Computed values

cassiterite (SnO2), complex of tin-site gallium and oxygen-site nitrogen (Ga_Sn–N_O), defect charge +4, C1 point symmetry / HSE06 at r2SCAN's lattice / mean distance from N to 2 O neighbours (for the defect's N) 1.250 Å